{"compound": "NiFe3Zr2", "space_group": "Pmma", "method": "r2SCAN", "crystal density [g cm⁻³]": 7.69, "E_hull (compound itself excluded from the hull) [meV/atom]": 47, "energy of cohesion [eV/atom]": 5.22, "electronic density of states at the Fermi level N(EF) [per eV per atom]": 0.83}
{"compound": "Ru4ZnGa2Sn", "space_group": "P4/mmm", "system": "(112) surface", "method": "r²SCAN+rVV10", "γ_surf [J/m²]": 2.01}
{"compound": "GaNi2Mg", "space_group": "Fm-3m", "method": "r2SCAN", "crystal density [g cm⁻³]": 7.02, "E_hull (compound itself excluded from the hull) [meV/atom]": 41, "energy of cohesion [eV/atom]": 3.76, "electronic density of states at the Fermi level N(EF) [per eV per atom]": 0.56}
{"compound": "BeCu2SiSe2S2", "space_group": "C2", "method": "HSE06", "formation energy per atom [eV/atom]": -0.65}
{"compound": "Sn2RbGe3", "space_group": "C2/m", "method": "r2SCAN", "computed Eg [eV]": 0.00}
{"compound": "InCsS2", "space_group": "C2/c", "method": "HSE06", "computed Eg [eV]": 3.28}
{"compound": "Al8NiAg7Te15I", "space_group": "P1", "method": "HSEsol", "formation energy per atom [eV/atom]": -0.42}
{"compound": "InW17As2", "space_group": "P4/mmm", "method": "r2SCAN", "magnetic moment per atom [μB per atom]": 0.00}